Calculated properties

Crystal & Space group & System & Functional & Remark & Result \\
\hline
low quartz (silicon dioxide) & - & gallium-tin pair ($\mathrm{Ga_{Si}}$–$\mathrm{Sn_{Si}}$), charge 0, spin 1/2, about C1 symmetry, nucleus: Si with 4 O at 1.59 to 1.62 Å, 3.34 Å from the atom with the most spin & HSE06 hybrid DFT & the isotropic part lacks core polarization & principal ²⁹Si hyperfine value (smallest in size) 0.09 MHz; principal ²⁹Si hyperfine value (middle in size) 1.22 MHz; principal ²⁹Si hyperfine value (largest in size) 1.32 MHz \\
a-Si:H with 10 at.% H (H$_{12}$Si$_{108}$ model) & - & reaction Si-Si + H2S → Si-SH + H-Si of one molecule with one Si-Si bond, one bond picked for low E$_{TS}$, r = 2.39 Å, attacked Si coordination: 4 Si, leaving Si coordination: 4 Si at 94°/120°/124° to the bond & PBE0-D3(BJ) on r2SCAN+rVV10 geometries & barely checked against measurements; a learned potential made the glass; other bonds change too; probably about 0.2 eV too low, to judge by coupled cluster on molecules & activation barrier (from the molecule's lowest state beside the bond) 0.90 eV \\
bare Ru(0001) & - & loss peak (mostly the symmetric C-H stretch of CH3 bonded to O) in the infrared difference spectrum (after less before, reacting groups only, field normal to the surface, 20 cm-1 line width) of the step OMe* → O* + CH3* (earlier: OMe is adsorbed alone), 1.0 nm² cell & r2SCAN+rVV10 & not checked against measurements; the product may have lower forms & infrared intensity lost (per cell, as that of one line of the same height) 22 km/mol \\
baddeleyite-type hafnia & - & magnesium-titanium pair ($\mathrm{Mg_{Hf}}$–$\mathrm{Ti_{Hf}}$), charge -1, spin 1/2, about C1 symmetry, nucleus: Hf with 7 O at 2.03 to 2.23 Å, 2.17 Å from the atom with the most spin & DD-PBE0 on HSE06 geometries & this charge is never the stable one; the isotropic part lacks core polarization & isotropic ¹⁷⁷Hf hyperfine coupling a -18.4 MHz; axial ¹⁷⁷Hf hyperfine coupling b (A∥ = a + 2b) -0.80 MHz \\
gas-phase abstraction W((CH3)3CN)2(N(CH3)2)2 + H → W(CH3C(CH2)(CH3)N)((CH3)3CN)(N(CH3)2)2 + H2 & - & - & ωB97X-D3(BJ) & - & C-H distance (reacting bond in the first reactant) 1.10 Å; C-H Mayer bond order (reacting bond in the first reactant) 0.96; Hirshfeld charge on the W in the first reactant 0.65 e; Hirshfeld charge on the C at the reaction site in the first reactant -0.12 e \\
gaseous pyrrolidine & - & - & binary-encounter-Bethe (BEB) theory on G0W0 levels//ωB97X-D3(BJ) & not checked against measurements & electron-impact ionization rate coefficient (Maxwellian electrons, kT = 2 eV) 3e-16 m³/s; electron-impact ionization rate coefficient (Maxwellian electrons, kT = 3 eV) 2.5e-15 m³/s; electron-impact ionization rate coefficient (Maxwellian electrons, kT = 5 eV) 1.7e-14 m³/s; electron-impact ionization rate coefficient (Maxwellian electrons, kT = 10 eV) 9.1e-14 m³/s \\
gaseous P(tBu)Cl2 & - & name: (tert-butyl)dichlorophosphine & G0W0@ωB97X-D3(BJ)//ωB97X-D3(BJ) & not checked against measurements & binding energy of occupied level 14 (counted from the highest, with levels of like energy grouped) 20.1 eV; binding energy of occupied level 15 (counted from the highest, with levels of like energy grouped) 22.7 eV; binding energy of occupied level 16 (counted from the highest, with levels of like energy grouped) 25.0 eV; binding energy of occupied level 17 (counted from the highest, with levels of like energy grouped) 25.6 eV; binding energy of occupied level 18 (counted from the highest, with levels of like energy grouped) 26.7 eV \\
gas-phase ligand-exchange reaction VCl₄ + Si₂H₆ → VHCl₃ + SiH₃SiH₂Cl & - & - & ωB97X-D3(BJ) & - & V-H distance (new bond in the first product) 1.58 Å; V-H Mayer bond order (new bond in the first product) 0.96; Hirshfeld charge on the V in the first product 0.35 e; Si-Cl distance (new bond in the second product) 2.06 Å; Si-Cl Mayer bond order (new bond in the second product) 1.11; Hirshfeld charge on the Si at the reaction site in the second product 0.25 e \\
4H-silicon carbide & - & carbon-vacancy pair ($\mathrm{C_{Si}}$–$\mathrm{V_{Si}}$), lowest-energy structure taken separately for each charge & r2SCAN meta-GGA & the spin is unsure; not checked against measurements & relaxation volume (charge -2, Fermi level at the valence band top) -6.0 Å³; relaxation volume (charge -2, Fermi level at the conduction band bottom) -6.8 Å³; slope of the formation energy with tensile biaxial strain in the (001) plane (charge -2, Fermi level at the valence band top) 269 meV/%; slope of the formation energy with tensile strain under uniaxial stress along [100] (charge -2, Fermi level at the valence band top, minimum over orientations) 103 meV/%; slope of the formation energy with tensile strain under uniaxial stress along [100] (charge -2, Fermi level at the valence band top, maximum over orientations) 116 meV/% \\
MgZnSe2 & P-4m2 & C on Mg's site, an ordered alloy, with the pure elements as reservoirs & rev-vdW-DF2 with HSE06 band edges & not checked against measurements & formation energy with Fermi level in mid gap 7.14 eV; most stable charge with Fermi level in mid gap 0.00 e \\
cubic trimolybdenum silicide & #223 & osmium interstitial migration & PBEsol on r2SCAN geometries & not checked against measurements; a lower, disordered structure isn't counted & migration barrier (in all three dimensions) 1.21 eV; solution energy at the highest saddle (against bulk Os) 8.24 eV; energy of the true interstitial above the lowest form, where it takes a host atom's site 0.22 eV; migration barrier as a true interstitial, never resting on a host atom's site 1.20 eV \\
gas-phase ligand exchange Al(CH3)2Cl + Si(CH3)3(N(CH3)2) → Al(N(CH3)2)(CH3)Cl + Si(CH3)4 & - & - & ωB97M-V//ωB97X-D3(BJ) & not checked against measurements & reaction enthalpy at 298 K -34.9 kJ/mol; Gibbs energy of reaction at 100 °C and 1 bar -24.1 kJ/mol; Gibbs energy of reaction at 200 °C and 1 bar -21.9 kJ/mol; Gibbs energy of reaction at 300 °C and 1 bar -19.7 kJ/mol; Gibbs energy of reaction at 400 °C and 1 bar -17.6 kJ/mol \\
splitting of Ge(SiH$_{3}$)$_{3}$-OH (SiGe model cluster) at the Ge–O bond by H$_{2}$O$_{2}$ (its O–O bond remaining unbroken) under aqueous conditions & - & 3 additional explicit water molecules, 1 M etchant, direct pathway without adduct formation & PBE0-D3(BJ)/SMD//B3LYP-D4 & this method missed its lab check & Gibbs energy barrier at 25 °C (largest rise from the reactants or any minimum reached first) 97.9 kJ/mol; log10 of the Eyring rate per bond in s⁻¹ (25 °C, 1 mol/L of etchant) -4.4 \\
Ag at the Rh(111)‖3C-SiC(111) coincidence interface, SiC being Si-terminated & - & A = 0.75 nm² per solute, coincidence lattice of 4:3 surface meshes, azimuthal rotation 30°, SiC strained by 0.7% and 0.7% & r2SCAN meta-GGA & not checked against measurements; an idealized interface, with no sites tried inside the SiC; the conductor would break within itself first; includes a transfer of charge that parted faces wouldn't have & free-surface segregation energy from a substitutional site in bulk Rh (negative if bound) (solute on the SiC fracture surface) -0.94 eV \\
amorphous InGaZnO4 with 6.9 OH per nm² & - & surface O atom (bonded to Zn and Ga, and to Ta of the adsorbate; 0.6 Å below the adsorbate-free surface's top heavy atom) beside the adsorbed product of the step O-Ta(NMe2)4* + H2O → O-Ta(NMe2)3(OH)* + HNMe2 (earlier: Ta(NMe2)5 binds at O-H and loses NMe2 as HNMe2), coverage 0.86 per nm² & r2SCAN on r2SCAN+rVV10 geometries & one small patch, and a learned potential made the glass; the surface is metastable, as it has a lower form; the product may have lower forms & Bader charge of O (ground state) -1.26 e; Bader charge of O (with the core hole, counting its charge) -0.79 e \\
wurtzite gallium(III) nitride & - & calcium-cadmium pair ($\mathrm{Ca_{Ga}}$–$\mathrm{Cd_{Ga}}$), lowest-energy structure taken separately for each charge & HSEsol & not checked against measurements & relaxation volume (charge -1, Fermi level at the valence band top) 18.6 Å³; relaxation volume (charge -1, Fermi level at the conduction band bottom) 12.7 Å³; slope of the formation energy with tensile biaxial strain in the (001) plane (charge -1, Fermi level at the valence band top) -407 meV/%; slope of the formation energy with tensile strain under uniaxial stress along [100] (charge -1, Fermi level at the valence band top, minimum over orientations) -138 meV/%; slope of the formation energy with tensile strain under uniaxial stress along [100] (charge -1, Fermi level at the valence band top, maximum over orientations) -136 meV/% \\
Zn-doped Σ3 (112)[1$\bar{1}$0] symmetric tilt grain boundary of fcc Ir & - & solute coverage of one atom per 0.72 nm² & r2SCAN meta-GGA & not checked against measurements & free-surface segregation energy from a substitutional site in bulk Ir (negative if bound) (solute at its most stable site on either fracture surface) -1.22 eV \\
a-InGaZnO (In:Ga:Zn = 1:2:1) & - & Zn atom (bonded to 4 O and 1 H; to 6 O without the defect; 1.79 Å from the defect) at an O vacancy with one H 3.3 Å away (charge -1; as H on metal; the missing O was bonded to 2 Ga and 1 Zn; the metals nearest to the vacant site are In at 1.5 Å, Ga at 1.8 Å, Zn at 2.1 Å, In at 3.2 Å and Ga at 3.3 Å) & HSE06 on r2SCAN geometries & such values missed their lab check; a learned potential made the glass; metals trap two of the electrons, and in HSE06 such forms are almost never as stable as charge +1 & quadrupole coupling C_Q of ⁶⁷Zn 14.0 MHz \\
wurtzite AlN & P63mc & Y on Al's site next to Zn on Al's site, charge 0, spin 1/2, about Cs symmetry, nucleus: N with 3 Al at 1.85 to 1.87 Å and 1 Zn at 1.97 Å, 3.08 Å from the atom with the most spin, mean of 2 alike & HSE06 hybrid DFT & - & principal ¹⁴N hyperfine value (smallest in size) -0.20 MHz; principal ¹⁴N hyperfine value (middle in size) -0.27 MHz; principal ¹⁴N hyperfine value (largest in size) 10.9 MHz; core-polarization part of the isotropic ¹⁴N hyperfine coupling -3.60 MHz \\
interstitial H near the interfaces of the Si(001)/SiO$_{2}$/ZrO$_{2}$ stack & - & 0.7 Å into the amorphous SiO2 from interface 1, the upper (001) face of Si against SiO2, bonded to 2 Si at charge +1, bonded to 1 Zr at charge -1 & TASK & one site in one model; one charge is only metastable; its rebonding leaves an atom further out short of a bond; its depth differs with its charge; the same calculation in HSE06 missed its lab check & transition level above valence band of Si (0/-1) -1.33 eV \\
the aqueous cleavage of the Si-O bond of Si(OH)2F-OSiH3 (a cluster model of SiO2) by H3PO4 & - & 2 further explicit waters, etchant at 1 mol/L, associative path & ωB97M-V/SMD//B3LYP-D4 & this method missed its lab check & Gibbs energy of the reactant complex relative to the separated reactants (25 °C) 12.2 kJ/mol; Gibbs energy of the first transition state relative to the separated reactants (Si-O forms, 25 °C) 31.1 kJ/mol; Gibbs energy of the first intermediate relative to the separated reactants (adduct, 25 °C) 18.3 kJ/mol; Gibbs energy of the second transition state relative to the separated reactants (H transfer, 25 °C) 55.4 kJ/mol; Gibbs energy of the second intermediate relative to the separated reactants (adduct, 25 °C) 53.6 kJ/mol; Gibbs energy of the product complex relative to the separated reactants (25 °C) 30.3 kJ/mol \\
Ga at the Σ5 (210)/[001] symmetric tilt GB in body-centred cubic Mo & - & solute on the roomiest Mo site, 0.89 nm² of boundary per solute atom & r2SCAN meta-GGA & this method missed its lab check & segregation energy from a substitutional site in bulk Mo (negative if bound) -0.12 eV \\
hydrolytic Si–O bond scission of Si(OH)$_{2}$F-OH by H$_{3}$O⁺ in aqueous acid & - & 3 extra explicit H2O, [etchant] = 1 M, associative pathway & DLPNO-CCSD(T)/CBS//B3LYP-D4 plus ωB97M-V/SMD solvation & this method missed its lab check; in ωB97M-V/SMD it lies below a neighboring minimum, so is no barrier from that side; probably too high, as the hydronium must stay beside the bond & Gibbs energy of the first transition state relative to the separated reactants (Si-O forms, 25 °C) 66.0 kJ/mol; Gibbs energy of the second transition state relative to the separated reactants (H transfer, 25 °C) 64.1 kJ/mol; Gibbs energy of the third transition state relative to the separated reactants (H transfer, 25 °C) 65.8 kJ/mol \\
cubic gallium(III) arsenide & - & sulfur-zinc pair ($\mathrm{S_{As}}$–$\mathrm{Zn_{Ga}}$), q = 0, C3v & HSE06 at r2SCAN's lattice & - & mean distance from S to 3 Ga neighbours (for the defect's S, 64-site cell, one k-point) 2.442 Å \\
H interstitial defect in amorphous SnO$_{2}$ & - & average over sites, Fermi energy at the conduction band bottom, with respect to ½H$_{2}$ & HSE06 (relaxed in HSE06) & a learned potential made the glass; not checked against measurements & formation energy (charge +1) -1.44 eV; formation energy (charge -1, counting only the hydride at -1) 1.54 eV \\
SiH$_{3}$(NiPr$_{2}$) on the bare (0001) facet of hexagonal La$_{2}$O$_{3}$ & - & molecular adsorption, coverage 0.83 nm⁻² & rev-vdW-DF2//r2SCAN+rVV10 & not checked against measurements & adsorption energy (negative if bound) -0.80 eV \\
cubic gold & #225 & free-standing (111) nanofilm (thickness 0.71 nm), thickness: 3 atomic layers, adsorbate: N (ordered, top side only), coverage: 6.8 atoms/nm² & PBEsol on rescaled r2SCAN geometries & - & density of states at the Fermi level (per atom of the conductor) 0.404 states/(eV atom) \\
In-Zn-O in the amorphous phase (In:Zn at. ratio 1:1) & - & In atom (bonded to 5 O and 1 H; to 6 O without the defect; 1.97 Å from the defect) at an O vacancy holding one H (charge +1; as H on metal; the missing O was bonded to 3 In and 1 Zn; nearest metals Zn at 1.8 Å, In at 2.2 Å, In at 2.3 Å, In at 2.8 Å and In at 2.9 Å) & LAK on r2SCAN geometries & such values missed their lab check, which had only other elements; a learned potential made the glass & quadrupole coupling C_Q of ¹¹⁵In 250 MHz \\
La-substituted Pbca ZrO$_{2}$ (antipolar orthorhombic), La/(all cations) = 6.25%, compensating O vacancy site fraction = 1.56% & - & -2% biaxial strain relative to the polar phase's (111) plane, lowest-energy orientation for this phase, one Zr$_{30}$La$_{2}$O$_{63}$ SQS cell & r2SCAN+rVV10 & not checked against measurements & shortest edge of the pseudocubic cell 5.025 Å; middle edge of the pseudocubic cell 5.086 Å; longest edge of the pseudocubic cell 5.253 Å \\
amorphous In-Ga oxide (In:Ga = 2:1) & - & 13 non-hydroxyl O atoms (those within 4 Å of the defect) at interstitial H (charge +1; as a hydroxyl; nearest metals In at 2.6 Å, In at 2.8 Å, In at 2.8 Å, Ga at 3.3 Å and In at 3.6 Å) & r2SCAN meta-GGA & not checked against measurements; a learned potential made the glass; without the cell's charged background, about 0.2 eV higher per unit of positive charge & mean initial-state O 1s binding-energy shift (relative to the same atoms without the defect) -0.10 eV \\
the reaction H2O* + Cl* → HCl* + OH* on Al-terminated D023-ZrAl3(110) & - & - & RPBE//rev-vdW-DF2 & not checked against measurements & reaction energy (each species adsorbed separately) 0.46 eV \\
third intermediate in the aqueous oxidation of the Si-Si bond of SiF3-SiH3 (a cluster model of silicon) by HO2⁻ & - & 3 further explicit waters, etchant at 1 mol/L, multistep oxidation; at this point: adduct & ωB97M-V/SMD//B3LYP-D4 & - & intrinsic atomic orbital charge on the leaving Si 0.27 e; Si-O Wiberg bond order (new bond) 0.55 \\